K(110) on top of baddeleyite-type ZrO₂(001) by r2SCAN+rVV10 (remark: this method failed a lab check: a work of adhesion's change between two substrates) => interfacial work of separation 0.61 J/m2, work of adhesion (limited to the metal's work of cohesion) 0.26 J/m2, wetting angle θ 0 degrees
cubic Fe(110) with a tetragonal Mo₅Si₃(110) overlayer by r2SCAN+rVV10 => interfacial work of separation 4.54 J/m2, smallest cross-interface atomic separation 2.27 Å, CPD -0.56 eV
tetragonal AcOBr(001) with a monoclinic Ga₂O₃(100) overlayer by r2SCAN+rVV10 => interfacial work of separation 0.30 J/m2, smallest cross-interface atomic separation 2.93 Å, interface dipole 0.48 eV
Pna21 CdP2(100) on F-43m GaP(110) by r2SCAN+rVV10 => interfacial work of separation 1.04 J/m2, smallest cross-interface atomic separation 2.43 Å, interface dipole -0.82 eV
orthorhombic ScAlN₂(110) [wurtzite (10-10)] with a hexagonal LaGa₂(101̄1) overlayer by r2SCAN+rVV10 (remark: this method failed a lab check: work of separation) => interfacial work of separation 1.47 J/m2
tetragonal TaO₂(110) with a hexagonal PtSb(101̄0) overlayer by r2SCAN+rVV10 => interfacial work of separation 0.66 J/m2, smallest cross-interface atomic separation 2.38 Å, CPD 1.16 eV
trigonal SrMg₂As₂(101̄1) with a tetragonal Nb₄O₅(101) overlayer by r2SCAN+rVV10 (remark: this method failed a lab check: work of separation) => interfacial work of separation 1.66 J/m2
tetragonal Cu₂ZnGeS₄(001) with a hexagonal Ta₅N₆(101̄0) overlayer by r2SCAN+rVV10 (remark: this method failed a lab check: work of separation) => interfacial work of separation 2.81 J/m2